{"formula": "dissociation of SiH2I2* into SiHI2* and H* on the Si-terminated (112) surface of tetragonal MoSi2 precovered with 16.9 Si/nm²", "case": "1.24 nm² of surface per periodic cell", "xc": "rev-vdW-DF2", "remark": "this method missed its lab check on clean surfaces' barriers; the layer has a lower arrangement that the search missed; the surface itself rearranges; counts from the reactant's rearranged layer; a lower path, on which other bonds change too, may exist", "ETS relative to the gas-phase reactant [eV]": -0.42}
{"formula": "reaction Ir(EtCp)(cod)* → Ir(cyclo[C(CHCH3)CHCHCHCH])(cod)* + H* on Ir(111) precovered with 5.0 O per nm²", "case": "1.61 nm² cell, cod: 1,5-cyclooctadiene", "xc": "RPBE//rev-vdW-DF2", "remark": "any barrier to entering the layer is left out", "ETS relative to the gas-phase reactant [eV]": 1.52}
{"formula": "reaction Cu(acac)2* → Cu(CH3C(O)CHC(CH2)O)(acac)* + H* on Al-terminated θ-CuAl2(001) precovered with 5.5 CH3 per nm²", "case": "1.83 nm² cell, acac: acetylacetonate", "xc": "optB88-vdW//rev-vdW-DF2", "remark": "the same calculation in rev-vdW-DF2 missed its lab check on clean surfaces' barriers; the surface itself rearranges; the layer rearranges into a higher form than its reference, and a lower one may exist", "ETS relative to the gas-phase reactant [eV]": -2.70, "transition-state destabilisation relative to the clean surface, both energies referenced to the gas (positive = less stable) [eV]": 1.09}
{"formula": "reaction Mo((CH3)3CN)2(N(CH3)2)2* → Mo((CH3)3CN)2(CH3NCH2)(N(CH3)2)* + H* on Mo(110) precovered with 1.1 (CH3)3CN per nm²", "case": "1.75 nm² of surface per periodic cell", "xc": "r2SCAN+rVV10//rev-vdW-DF2", "remark": "the same calculation in rev-vdW-DF2 missed its lab check on clean surfaces' barriers", "ETS relative to the gas-phase reactant [eV]": -4.44, "transition-state destabilisation relative to the clean surface, both energies referenced to the gas (positive = less stable) [eV]": 0.39}
{"formula": "SiCl(CH3)3* → SiCl(CH3)2* + CH3* on Ru(0001)", "xc": "RPBE//rev-vdW-DF2", "remark": "only an estimate, as no saddle converged; further bonds break past the saddle", "ETS relative to the gas-phase reactant [eV]": 1.76}
{"formula": "dissociation step acacH(ad) → acac(ad) + H(ad) on the Co(0001) facet", "case": "Hacac: acetylacetone (enol), acac: acetylacetonate", "xc": "RPBE//rev-vdW-DF2", "ETS relative to the gas-phase reactant [eV]": 1.57}
{"formula": "decomposition of chemisorbed or physisorbed SiClI3 to surface-bound SiI3 and Cl on Co/Si-terminated CoSi(100)", "xc": "rev-vdW-DF2", "remark": "this method missed its lab check", "ETS relative to the gas-phase reactant [eV]": -1.82}
{"formula": "scission of SiI4* into SiI3* and I* on the (011) face of IrSi terminated by Si (axes b < a < c)", "xc": "r2SCAN+rVV10//rev-vdW-DF2", "remark": "the same calculation in rev-vdW-DF2 missed its lab check; it probably has a faster way to split; an earlier saddle may be higher; a reactant or product has no intact minimum", "ETS relative to the gas-phase reactant [eV]": -1.33}
{"formula": "bond cleavage in SiH3Cl* giving SiH2Cl* + H* on Si-terminated C54-TiSi2(111) after preadsorption of 10.3 Cl atoms nm⁻²", "case": "1.36 nm² of surface per periodic cell", "xc": "rev-vdW-DF2", "remark": "this method missed its lab check on clean surfaces' barriers; the layer has a lower arrangement that the search missed; the surface itself rearranges; counts from the reactant's rearranged layer; the top may be too high, as its layer is in a higher form than the reactant's; may include a further rebuilding of the surface", "ETS relative to the gas-phase reactant [eV]": 0.98}
{"formula": "bond cleavage in ScCl3* yielding ScCl2* and Cl* on the Al/Sc-terminated (111) facet of Al3Sc decorated with Sc adatoms at 10.3 nm⁻²", "case": "1.16 nm² of surface per periodic cell", "xc": "r2SCAN+rVV10//rev-vdW-DF2", "remark": "the same calculation in rev-vdW-DF2 missed its lab check on clean surfaces' barriers", "ETS relative to the gas-phase reactant [eV]": -4.11, "transition-state destabilisation relative to the clean surface, both energies referenced to the gas (positive = less stable) [eV]": -1.72}
{"formula": "C2H6(a) → 2 CH3(a) over the Al/Co-terminated CoAl(110) facet", "xc": "RPBE//rev-vdW-DF2", "remark": "only an estimate, as no saddle converged", "ETS relative to the gas-phase reactant [eV]": 3.02}
{"formula": "reaction RuO4* → RuO3* + O* on Al-terminated RuAl(100) precovered with 6.5 CH3 per nm²", "case": "1.07 nm² of surface per periodic cell", "xc": "r2SCAN+rVV10//rev-vdW-DF2", "remark": "the same calculation in rev-vdW-DF2 missed its lab check on clean surfaces' barriers; the barrier may be too high, as the path starts above the reactants' lowest state; the saddle has no imaginary mode on a rigid slab; the layer rearranges into a higher form than its reference, and a lower one may exist", "ETS relative to the gas-phase reactant [eV]": -5.87, "transition-state destabilisation relative to the clean surface, both energies referenced to the gas (positive = less stable) [eV]": 1.65}
{"formula": "reaction SiCl2* → SiCl* + Cl* on Ni/Si-terminated NiSi(111) precovered with 3.5 Cl per nm²", "case": "1.16 nm² of surface per periodic cell", "xc": "RPBE//rev-vdW-DF2", "remark": "the saddle has no imaginary mode on a rigid slab; the surface itself rearranges; the layer rearranges into a higher form than its reference, and a lower one may exist; any barrier to entering the layer is left out", "ETS relative to the gas-phase reactant [eV]": -0.45}
{"formula": "decomposition of chemisorbed or physisorbed Al(CH2CHCH2)I2 to surface-bound Al(CH2CHCH2)I and I on Al/Ni-terminated NiAl(110)", "xc": "optB88-vdW//rev-vdW-DF2", "remark": "the same calculation in rev-vdW-DF2 missed its lab check", "ETS relative to the gas-phase reactant [eV]": -2.15}
{"formula": "C2H2(ads) → 2 CH(ads) on Rh(111) with 4.0 preadsorbed I atoms per nm²", "case": "1.01 nm² of surface per periodic cell", "xc": "RPBE//rev-vdW-DF2", "remark": "any barrier to entering the layer is left out; only an estimate, as no saddle converged", "ETS relative to the gas-phase reactant [eV]": -0.81}
{"formula": "surface reaction WO2Cl2_ads → WOCl2_ads + O_ads on single-crystal W(110)", "xc": "rev-vdW-DF2", "remark": "this method missed its lab check; the saddle has no imaginary mode on a rigid slab; it probably has a faster way to split; further bonds break past the saddle", "ETS relative to the gas-phase reactant [eV]": -3.81}